When Ag5 Cu1 (P4/mmm) is calculated with MS-PBEl, the enthalpy of formation is 0.04 eV/atom.

We ran hybrid DFT (HSE06) on RbSbCl3F (P1) and found that its enthalpy of formation is -1.65 eV/atom.